First-principles data

MgY2SiO6 in I4/m by PBEsol (remark: without LO-TO splitting) -> highest-frequency Γ mode without LO–TO splitting 799 cm-1
tetragonal Al₆VHf in P4/mmm by r2SCAN -> E_f -0.37 eV/atom
TiAu2 in I4/mmm, -2.4% biaxial strain in the (100) plane by PBEsol+DMFT -> max. long-lived d moment (PM state) 0.383 μB, max. d-shell μ_inst 1.682 μB, quasiparticle mass enhancement 1/Z 1.456
MgLaNi2P2 in P-3m1, -1.5% biaxial strain in the (11-20) plane by MS0 -> density of states within about 0.2 eV of the Fermi energy 0.415 states/eV per atom, strain energy Es 5.666 meV/atom, average in-plane stress (σxx + σyy)/2 (tensile > 0) -3.869 GPa